crystal  symmetry  theory  result
zinc manganese oxide ZnMn2O8  P-3, #147  r2SCAN with spin–orbit coupling  valence spin splitting 0.00 meV; valence spin splitting coefficient α 0.00 eV Å; conduction spin splitting 0.00 meV; conduction spin splitting coefficient α 0.00 eV Å
C18H12Cl2N2O  P-1  r2SCAN with spin–orbit coupling  valence spin splitting 0.00 meV; valence spin splitting coefficient α 0.00 eV Å; conduction spin splitting 0.00 meV; conduction spin splitting coefficient α 0.00 eV Å
cesium rubidium gold arsenide Cs3RbAu2As2  Pm, #6  r2SCAN with spin–orbit coupling  valence spin splitting 0.00 meV; valence spin splitting coefficient α 0.08 eV Å; conduction spin splitting 0.00 meV; conduction spin splitting coefficient α 0.13 eV Å
potassium silver beryllium fluoride KAgBe2F6  C2/c, #15  r2SCAN with spin–orbit coupling  valence spin splitting 0.00 meV; valence spin splitting coefficient α 0.00 eV Å; conduction spin splitting 0.00 meV; conduction spin splitting coefficient α 0.00 eV Å
cesium phosphide Cs3P7  P41, #76  r2SCAN with spin–orbit coupling  valence spin splitting 9 meV; conduction spin splitting 0.00 meV
rubidium tetrafluoroaluminate (RbAlF4)  Pmmn, #59  r2SCAN with spin–orbit coupling  valence spin splitting 0.00 meV; valence spin splitting coefficient α 0.00 eV Å; conduction spin splitting 0.00 meV; conduction spin splitting coefficient α 0.00 eV Å
vanadium iron ruthenium arsenide V2FeRuAs2  Pm, #6  r2SCAN with spin–orbit coupling  valence spin splitting 0.00 meV; conduction spin splitting 0.00 meV
diniobium pentoxide (Nb2O5)  P212121, #19  r2SCAN with spin–orbit coupling  valence spin splitting 2 meV; conduction spin splitting 62 meV
CsAgZrSeS2  P21/m, #11  r2SCAN with spin–orbit coupling  valence spin splitting 0.00 meV; valence spin splitting coefficient α 0.00 eV Å; conduction spin splitting 0.00 meV; conduction spin splitting coefficient α 0.00 eV Å
Li-Zr-Pt-Tl compound LiZrPtTl  F-43m, #216  r2SCAN with spin–orbit coupling  valence spin splitting 11 meV; conduction spin splitting 52 meV; conduction spin splitting coefficient α 0.47 eV Å
C12H12N2O8S  P-1, #2  r2SCAN with spin–orbit coupling  valence spin splitting 0.00 meV; valence spin splitting coefficient α 0.00 eV Å; conduction spin splitting 0.00 meV; conduction spin splitting coefficient α 0.00 eV Å
Nb2Ru2SbAs  Pm  r2SCAN with spin–orbit coupling  valence spin splitting 0.00 meV; valence spin splitting coefficient α 0.06 eV Å; conduction spin splitting 0.00 meV
PdTeO3  C2/m  r2SCAN with spin–orbit coupling  valence spin splitting 0.00 meV; valence spin splitting coefficient α 0.00 eV Å; conduction spin splitting 0.00 meV; conduction spin splitting coefficient α 0.00 eV Å
C14H12N2NiO4  P21/c, #14  r2SCAN with spin–orbit coupling  valence spin splitting 0.00 meV; valence spin splitting coefficient α 0.00 eV Å; conduction spin splitting 0.00 meV; conduction spin splitting coefficient α 0.00 eV Å
BaSn2S3  Pm  r2SCAN with spin–orbit coupling  valence spin splitting 6 meV; valence spin splitting coefficient α 0.29 eV Å; conduction spin splitting 21 meV; conduction spin splitting coefficient α 0.50 eV Å
C13H13N5O  P-1, #2  r2SCAN with spin–orbit coupling  valence spin splitting 0.00 meV; valence spin splitting coefficient α 0.00 eV Å; conduction spin splitting 0.00 meV; conduction spin splitting coefficient α 0.00 eV Å